[r2SCAN-D4//ωB97X-D3(BJ)] gaseous RuS3, name: ruthenium trisulfide (remark: not checked against measurements): vertical IP = 9.27 eV, VEA = 2.79 eV
[CCSD(T)//ωB97X-D3(BJ)] gaseous SiHClI, name: chloroiodosilyl radical (remark: not checked against measurements): vertical IP = 8.45 eV, VEA = 1.70 eV, adiabatic electron affinity = 2.60 eV, VDE of the anion = 3.22 eV
[B2GP-PLYP-D3(BJ)//ωB97X-D3(BJ)] gaseous CH2FI, name: fluoroiodomethane: vertical IP = 9.76 eV, adiabatic IP = 9.65 eV
[ωB97M-V//ωB97X-D3(BJ)] gaseous GaCl2(OPh), name: dichloro(phenoxo)gallium (remark: not checked against measurements): vertical IP = 8.66 eV, adiabatic IP = 8.16 eV, VEA = 0.30 eV, adiabatic electron affinity = 1.89 eV, VDE of the anion = 3.47 eV
[PBE0-D3(BJ)//ωB97X-D3(BJ)] gaseous InFBr2, name: dibromofluoroindium (remark: not checked against measurements): vertical IP = 10.83 eV, adiabatic IP = 10.46 eV, VEA = 1.33 eV, adiabatic electron affinity = 2.44 eV, VDE of the anion = 3.38 eV
[B2GP-PLYP-D3(BJ)//ωB97X-D3(BJ)] gaseous BF3, name: boron trifluoride: vertical IP = 15.74 eV, adiabatic IP = 15.46 eV
[B2GP-PLYP-D3(BJ)//ωB97X-D3(BJ)] gaseous InCl3(NCMe), name: (acetonitrile)trichloroindium (remark: not checked against measurements): vertical IP = 10.73 eV, adiabatic IP = 9.82 eV, AEA (anion consists of loosely bound fragments) = 1.95 eV, anion vertical detachment energy (anion consists of loosely bound fragments) = 3.96 eV
[r2SCAN-D4//ωB97X-D3(BJ)] gaseous P(NH2)3, name: triaminophosphine (remark: not checked against measurements): vertical IP = 8.12 eV, adiabatic IP = 7.22 eV
[B2GP-PLYP-D3(BJ)//ωB97X-D3(BJ)] gaseous SiMe2(SH), name: dimethyl(sulfanyl)silicon (remark: not checked against measurements): vertical IP = 7.33 eV, adiabatic IP = 6.24 eV, VEA = 0.56 eV, adiabatic electron affinity = 1.32 eV, VDE of the anion = 2.04 eV
[r2SCAN-D4//ωB97X-D3(BJ)] gaseous CuCl(NCMe), name: (acetonitrile)chlorocopper (remark: not checked against measurements; the double hybrid and the other functionals disagree): vertical IP = 8.58 eV, adiabatic IP = 8.55 eV
[PBE0-D3(BJ)//ωB97X-D3(BJ)] gaseous AsCl, name: arsenic monochloride (remark: not checked against measurements): vertical IP = 9.11 eV, adiabatic IP = 9.00 eV, VEA = 1.12 eV, adiabatic electron affinity = 1.24 eV, VDE of the anion = 1.36 eV
[ωB97M-V//ωB97X-D3(BJ)] gaseous Cu(acac)(NCMe), name: (acetonitrile)(acetylacetonato)copper (remark: not checked against measurements; the double hybrid and the other functionals disagree): vertical IP = 6.95 eV, adiabatic IP = 6.52 eV